DFT results

transition-state theory on optB88-vdW//r²SCAN+rVV10 run on amorphous Si3N4 surface with 4.3 NH2 nm⁻² and 4.3 NH nm⁻², MoO2Cl2 adsorbed on a full inhibitor layer of CF3C2H4SH (bound by CF3C2H4SH + NH2* → C3H4SF3* + NH3; 3.4 per nm²), less one molecule per cell,, cell footprint 1.16 nm², gas pressure set to 10 Pa (remark: not checked against measurements; one patch of a glass that a learned potential made; the reference layer relaxed to a lower form; the slab has a lower form; with estimated vibrations) finished: log10 of the equilibrium fractional coverage by the intact molecule, ignoring reactions (400 °C) = -7.3
transition-state theory on ωB97M-V//r²SCAN+rVV10 run on amorphous SiO2 with 4.1 OH/nm², AlCl3 adsorbed on a full inhibitor layer of (dimethylamino)trimethylsilane (bound by SiMe3(NMe2) + H* → SiC3H9* + C2H7N; 2.8 per nm²), cell footprint 1.45 nm², gas pressure set to 10 Pa (remark: not checked against measurements; one patch of a glass that a learned potential made; the slab has a lower form; with estimated vibrations) finished: log10 of the equilibrium fractional coverage by the intact molecule, ignoring reactions (250 °C) = -5.2